First-principles data

gaseous TaO(OH)3
functional: PBE0-D3(BJ)
shortest Ta-O distance (centre to ligand): 1.715 Å
longest Ta-O distance (centre to ligand): 1.901 Å
intrinsic atomic orbital charge on the central Ta: 1.81 e
Bader charge on the central Ta: 2.87 e

a 5-atom Pt cluster on bare MgO(100), lowest form found, unreacted with the surface
functional: rev-vdW-DF2
remark: the same calculation in r2SCAN+rVV10 missed its lab check
binding energy per atom against isolated adatoms (positive if bound): 1.36 eV
energy to detach one atom as an isolated adatom: 2.18 eV
energy per atom relative to the bulk metal: 1.89 eV
energy to split into adsorbed clusters of 3 and 2 atoms: 3.13 eV

SiC (space group P63mc), Si vacancy at the threading edge (a-type) dislocation, 4H polytype, Burgers vector 1/3⟨11-20⟩, line along [0001], glide plane (1-100), lowest core structure found, one defect per 10.1 Å of line
functional: dielectric-dependent r2SCAN hybrid on r2SCAN geometries
remark: the same calculation in r2SCAN missed its lab check in Si; may not be converged with the cell's size; a better reconstructed core would probably bind less; a neighbour fills the vacancy at the core or in the bulk
binding energy to the dislocation (positive if they attract, Fermi level at mid-gap, charge 0 at the core and +1 in the bulk): 6.12 eV

Si(111), with one Cl on each top Si atom, recoil ejection of Cl from the surface, kick along the outward normal to the Cl atom, which has 1 Cl-Si bond to the surface and is outermost, 1.15 nm² cell at 0 K, one trajectory after a recoil of 4.977 eV
functional: r2SCAN molecular dynamics
greatest force pulling the Cl back: 2.83 eV/Å
rise of the Cl at the greatest force: 0.51 Å
angle of its flight from the normal (as the Cl comes clear): 0 degrees
kinetic energy of its lateral motion (as the Cl comes clear): 0.00 eV
kinetic energy of the slab (as the Cl comes clear): 0.21 eV
largest displacement in the slab (as the Cl comes clear): 0.43 Å

P42/nmc tetragonal ZrO$_2$, Sr on 3.12% of cation sites, compensating O vacancies on 1.56% of O sites, film constrained in plane to the (111) net of the polar phase, biaxially strained by -3%, own lowest-energy orientation, alloy modeled by one Zr$_{31}$SrO$_{63}$ SQS
functional: r2SCAN+rVV10
remark: this method missed its lab check; the tetragonal cell is distorted, and is tetragonal only on average; linear only in small fields
mean static permittivity (at fixed strain): 53.8
static permittivity normal to the film (at fixed strain, with its fourfold axis at about 55° to the film's normal): 85.6
lowest principal static permittivity (at fixed strain): 18.4
middle principal static permittivity (at fixed strain): 31.0
highest principal static permittivity (at fixed strain): 112.1

non-polar orthorhombic (Pbcn) HfO2 with Ba on 3.12% of the cation sites and compensating vacancies on 1.56% of the O sites, clamped to the polar phase's (111) plane at +3% biaxial strain, in its own lowest orientation, one quasi-random Hf31BaO63 cell
functional: r2SCAN+rVV10
volume per cation site: 35.97 Å³
mean in-plane stress (positive if tensile): 4.3 GPa

gas-phase negative ion formation via e⁻ + NiHF → NiF⁻ + H
functional: B2GP-PLYP-D3(BJ)//ωB97X-D3(BJ)
remark: not checked against measurements; a ground state's spin is unsure
thermochemical threshold energy at 0 K: 1.39 eV

amorphous In-Ga-Zn oxide (In:Ga:Zn = 1:2:1), Ga atom (bonded to 5 O; to 4 O without the defect; 3.91 Å from the defect) at interstitial H (charge -1; as a hydroxyl; nearest metals In at 2.5 Å, In at 2.6 Å, In at 2.6 Å, Ga at 2.9 Å and In at 3.0 Å)
functional: LAK on r2SCAN geometries
remark: such values missed their lab check; a learned potential made the glass; it may ionize in a larger cell; metals trap two of the electrons, and in HSE06 such forms are almost never as stable as charge +1; includes a lasting rearrangement of the glass
quadrupole coupling C_Q of ⁷¹Ga: 13.4 MHz

fluorinated bixbyite In$_2$O$_3$(111), F areal density 3.4 × 10¹⁴ cm⁻², reaction In* + 3 F* + 2 SiI4(g) → In vacancy + InFI2(g) + 2 SiFI3(g) at a top In atom (originally bonded to 3 O and 3 F), surface unit cell of 1.78 nm²
functional: rev-vdW-DF2//r2SCAN+rVV10
remark: r2SCAN+rVV10 missed its lab check on which materials etch
overall reaction energy per atom removed: 2.61 eV

reaction AlH(N(CH3)2)2* → AlH(N(CH3)2)* + N(CH3)2* on Al-terminated Al3Ti(110)
functional: optB88-vdW//rev-vdW-DF2
remark: this method puts whole depositions too far uphill
reaction energy (each species adsorbed separately): 0.22 eV

the first intermediate in the aqueous cleavage of the Si-O bond of SiF3-OB(OH)3⁻ (a cluster model of borosilicate glass) by water, 3 further explicit waters, in pure water, associative path; at this point: adduct
functional: ωB97M-V/SMD//B3LYP-D4
Si-O Wiberg bond order (bond to the leaving group): 0.78
intrinsic atomic orbital charge on the central Si: 2.02 e
intrinsic atomic orbital charge on the leaving O: -0.91 e

GaAs(001)-β2(2×4), clean, reaction HCl(g) → Cl* + H* (dissociative adsorption) at the two atoms of one dimer (bare As and bare As), topmost dimer, cell area 2.55 nm²
functional: r2SCAN+rVV10
remark: this method missed its lab check on barriers; the saddle may be that of another motion
activation barrier (from an intermediate): 2.00 eV
transition-state energy (relative to the separated reactants): 0.57 eV
reverse barrier (from an intermediate): 1.27 eV